Simulation summary

[B3LYP-D4/C-PCM] the third transition state in the aqueous cleavage of the Si-N bond of Si(NH2)F2-N(SiH3)2 (a cluster model of silicon nitride) by water (helped by NH3), 3 further explicit waters, etchant at 1 mol/L, associative path; at this point: H transfer: Si-N distance (bond to the leaving group) = 1.755 Å, magnitude of the imaginary frequency = 1066 cm-1
[B3LYP-D4/C-PCM] the third intermediate in the aqueous cleavage of the Si-N bond of Si(CH3)(NH2)2-NHSiH3 (a cluster model of SiCN) by HF with HCl, 3 further explicit waters, etchant at 1 mol/L, its parts already together, associative path; at this point: adduct: Si-N distance (bond to the leaving group) = 1.965 Å, Si-F distance (new bond) = 1.655 Å, angle between the new bond and the bond to the leaving group = 87 degrees
[B3LYP-D4/C-PCM] the second transition state in the aqueous cleavage of the Si-N bond of Si(NH2)2F-NHSiH3 (a cluster model of silicon nitride) by HF2⁻, 6 further explicit waters, etchant at 1 mol/L, associative path; at this point: Si-O forms: Si-N distance (bond to the leaving group) = 1.758 Å, magnitude of the imaginary frequency = 112 cm-1, Si-O distance (forming bond) = 2.390 Å, angle between the forming bond and the bond to the leaving group = 170 degrees
[B3LYP-D4/C-PCM] second intermediate in the aqueous cleavage of the Si-N bond of SiF2-NH in the ring SiF2NH(SiH2NH) (a cluster model of silicon nitride) by H3PO4, 3 further explicit waters, etchant at 1 mol/L, associative path; at this point: adduct: Si-N distance (bond to the leaving group) = 2.069 Å, Si-O distance (new bond) = 1.657 Å, angle between the new bond and the bond to the leaving group = 88 degrees